Computed values

Task: estimate the r²SCAN result for Cd2PmSn (P4/mmm).
Answer: crystallographic density Dx 8.19 g/cm³, formation energy ΔEcp relative to the most competing phases -18 meV per atom and total DOS at the Fermi energy 0.32 per eV per atom

Q: What does r²SCAN give for F4Te (P212121)?
A: The crystallographic density Dx is 4.33 g/cm³, the formation energy ΔEcp relative to the most competing phases is -191 meV per atom and the cohesive energy per atom is 3.39 eV/atom.
In experiments on it, the density is 4.21 g/cm³ (orthorhombic, single crystal, from lattice constants, X-ray diffraction).

Q: What does r²SCAN give for In2S2Se (I41md)?
A: The crystallographic density Dx is 3.96 g/cm³, the formation energy ΔEcp relative to the most competing phases is 42 meV per atom and the cohesive energy per atom is 3.34 eV/atom.

Q: What does r2SCAN+rVV10 give for Co2O6Sb (P-31m)?
A: The crystallographic density Dx is 6.64 g/cm³, the formation energy ΔEcp relative to the most competing phases is 23 meV per atom, the cohesive energy per atom is 4.68 eV/atom and the total DOS at the Fermi energy is 0.57 per eV per atom.

Task: estimate the DFT-LDA result for GaOTi3 (Cmcm).
Answer: crystallographic density Dx 5.96 g/cm³, formation energy ΔEcp relative to the most competing phases -33 meV per atom and total DOS at the Fermi energy 0.63 per eV per atom

Task: estimate the r²SCAN result for HfMg4N4 (Cmcm).
Answer: crystallographic density Dx 4.76 g/cm³, formation energy ΔEcp relative to the most competing phases 118 meV per atom and cohesive energy per atom 4.74 eV/atom

Q: What does r²SCAN give for Ga4Sr (I4/mmm)?
A: The crystallographic density Dx is 5.81 g/cm³, the formation energy ΔEcp relative to the most competing phases is -52 meV per atom, the cohesive energy per atom is 3.11 eV/atom and the total DOS at the Fermi energy is 0.19 per eV per atom.

Q: What does r²SCAN give for Mg2Si2Th (P4/mmm)?
A: The crystallographic density Dx is 5.41 g/cm³, the formation energy ΔEcp relative to the most competing phases is -19 meV per atom, the cohesive energy per atom is 4.19 eV/atom and the total DOS at the Fermi energy is 0.36 per eV per atom.

Task: estimate the r²SCAN result for Ni3In2S2 (R-3m).
Answer: crystallographic density Dx 6.94 g/cm³, formation energy ΔEcp relative to the most competing phases -66 meV per atom, cohesive energy per atom 4.01 eV/atom and total DOS at the Fermi energy 0.42 per eV per atom

Q: What does r²SCAN give for chalcopyrite GaLiSe2?
A: The crystallographic density Dx is 4.17 g/cm³, the formation energy ΔEcp relative to the most competing phases is -83 meV per atom and the cohesive energy per atom is 3.43 eV/atom.
Measurements on GaLiSe2 (Pna21) find a density of 4.24 g/cm³ (single crystal, calculated from X-ray cell).

Q: What does r²SCAN give for HgS3Sn (Cc)?
A: The crystallographic density Dx is 4.96 g/cm³, the formation energy ΔEcp relative to the most competing phases is 99 meV per atom and the cohesive energy per atom is 2.79 eV/atom.

Q: What does r²SCAN give for GeRh4Sb3 (Pm)?
A: The crystallographic density Dx is 9.93 g/cm³, the formation energy ΔEcp relative to the most competing phases is 11 meV per atom, the cohesive energy per atom is 4.70 eV/atom and the total DOS at the Fermi energy is 0.38 per eV per atom.

Task: estimate the r2SCAN+rVV10 result for beta-Bi2O11Ti4.
Answer: crystallographic density Dx 6.36 g/cm³, formation energy ΔEcp relative to the most competing phases 0 meV per atom and cohesive energy per atom 6.11 eV/atom
When Bi2O11Ti4 (C2/c) is measured, the density is 6.1 g/cm³ (single crystal, pycnometric).

Q: What does r2SCAN+U give for LiMnTiO4 (C2/c)?
A: The crystallographic density Dx is 3.89 g/cm³ and the formation energy ΔEcp relative to the most competing phases is 26 meV per atom.

Q: What does r²SCAN give for Ti2FeRu4RhB2 (P4/mbm)?
A: The crystallographic density Dx is 9.12 g/cm³, the formation energy ΔEcp relative to the most competing phases is 19 meV per atom, the cohesive energy per atom is 6.27 eV/atom and the total DOS at the Fermi energy is 0.39 per eV per atom.

Q: What does r²SCAN give for infinite-layer NdNiO2?
A: The crystallographic density Dx is 7.76 g/cm³, the formation energy ΔEcp relative to the most competing phases is 167 meV per atom and the total DOS at the Fermi energy is 0.16 per eV per atom.

Task: estimate the r²SCAN result for C3Li4 (C2/m).
Answer: crystallographic density Dx 1.55 g/cm³, formation energy ΔEcp relative to the most competing phases -34 meV per atom and cohesive energy per atom 4.27 eV/atom

Task: estimate the r²SCAN result for Ca2P2S6 (P21/c).
Answer: crystallographic density Dx 2.50 g/cm³, formation energy ΔEcp relative to the most competing phases -126 meV per atom and cohesive energy per atom 4.11 eV/atom

Task: estimate the r²SCAN result for C49 Si2Ti.
Answer: crystallographic density Dx 4.07 g/cm³, formation energy ΔEcp relative to the most competing phases -16 meV per atom, cohesive energy per atom 5.22 eV/atom and total DOS at the Fermi energy 0.24 per eV per atom
Experimentally, it has a density of 3.9 g/cm³ (C49).

Q: What does r2SCAN+rVV10 give for PtRu2 (I4/mmm)?
A: The crystallographic density Dx is 15.73 g/cm³, the formation energy ΔEcp relative to the most competing phases is 9 meV per atom, the cohesive energy per atom is 6.52 eV/atom and the total DOS at the Fermi energy is 0.81 per eV per atom.

Task: estimate the r2SCAN+rVV10 result for KBaNbS4 (Pnma).
Answer: crystallographic density Dx 3.30 g/cm³, formation energy ΔEcp relative to the most competing phases -30 meV per atom and cohesive energy per atom 4.86 eV/atom

Q: What does r²SCAN give for CuOTi3 (Cmcm)?
A: The crystallographic density Dx is 5.71 g/cm³, the formation energy ΔEcp relative to the most competing phases is 27 meV per atom, the cohesive energy per atom is 5.41 eV/atom and the total DOS at the Fermi energy is 0.74 per eV per atom.

Q: What does r²SCAN give for hR24-B3W?
A: The crystallographic density Dx is 9.83 g/cm³, the formation energy ΔEcp relative to the most competing phases is -24 meV per atom, the cohesive energy per atom is 6.93 eV/atom and the total DOS at the Fermi energy is 0.09 per eV per atom.

Q: What does r²SCAN give for Co3Mo2Si Laves phase?
A: The crystallographic density Dx is 9.22 g/cm³, the formation energy ΔEcp relative to the most competing phases is 34 meV per atom, the cohesive energy per atom is 5.20 eV/atom and the total DOS at the Fermi energy is 1.00 per eV per atom.

Q: What does r2SCAN+rVV10 give for Zn5Te4Se (P3m1)?
A: The crystallographic density Dx is 5.62 g/cm³, the formation energy ΔEcp relative to the most competing phases is 23 meV per atom and the cohesive energy per atom is 2.66 eV/atom.

Q: What does r²SCAN give for H4MgSr (Cmc21)?
A: The crystallographic density Dx is 2.59 g/cm³, the formation energy ΔEcp relative to the most competing phases is -6 meV per atom and the cohesive energy per atom is 2.63 eV/atom.

Q: What does r2SCAN+rVV10 give for DyO6RuSr2 (C2/m)?
A: The crystallographic density Dx is 6.53 g/cm³ and the formation energy ΔEcp relative to the most competing phases is -30 meV per atom.

Task: estimate the r²SCAN result for TlInS2-III (P63/mmc).
Answer: crystallographic density Dx 6.59 g/cm³, formation energy ΔEcp relative to the most competing phases -21 meV per atom and cohesive energy per atom 3.30 eV/atom

Q: What does r²SCAN give for MgO4Sc2 (Fd-3m)?
A: The crystallographic density Dx is 3.54 g/cm³, the formation energy ΔEcp relative to the most competing phases is 45 meV per atom and the cohesive energy per atom is 6.58 eV/atom.

Task: estimate the r2SCAN+U result for C4Co4Na12O28P3Se (P1).
Answer: crystallographic density Dx 3.22 g/cm³ and formation energy ΔEcp relative to the most competing phases 37 meV per atom

Q: What does r2SCAN+U give for BaCa3Ni4O32S8 (C2)?
A: The crystallographic density Dx is 3.49 g/cm³ and the formation energy ΔEcp relative to the most competing phases is 23 meV per atom.

Q: What does r²SCAN give for In2MgO4 (Imma)?
A: The crystallographic density Dx is 6.02 g/cm³, the formation energy ΔEcp relative to the most competing phases is 33 meV per atom and the cohesive energy per atom is 4.69 eV/atom.